Computed values

* O-deficient site (V_O) with added F close to the a-Al2O3/a-SiO2 interface, 5.2 Å from interface 1 on the amorphous Al2O3 side: r2SCAN (remark: one site in one model; the glass itself may hold the carrier; includes a wider rearrangement of the stack; the same calculation in HSE06 missed its lab check) (+1/-1) charge transition level above the VBM of amorphous Al2O3 4.27 eV